Calculated properties

formula & system & functional & remark & ¹³C hyperfine A-tensor eigenvalue closest to zero [MHz] & intermediate-magnitude principal value of the ¹³C hyperfine tensor [MHz] & ¹³C hyperfine principal value A_zz (largest in magnitude) [MHz] & core spin-polarisation contribution to the ¹³C Fermi contact term [MHz] \\
\hline
diamond (C) & substitutional iron atom (FeC), charge -1, spin 1/2, about C3v symmetry, nucleus: C with 4 C at 1.52 to 1.55 Å, 3.97 Å from the atom with the most spin, mean of 3 alike & hybrid DFT (HSE06) & - & 9.39 & 9.54 & 12.5 & -0.64 \\
4H-SiC & gold dopant on a silicon site (AuSi), 4H polytype, charge -1, spin 1, on the hexagonal site of Si, about Cs symmetry, nucleus: C with 3 Si at 1.83 to 1.84 Å and 1 Au at 2.14 Å, 2.14 Å from the atom with the most spin, mean of 2 alike & hybrid DFT (HSE06) & the ground state is unsure & 4.26 & 7.33 & 50.9 & -18.9 \\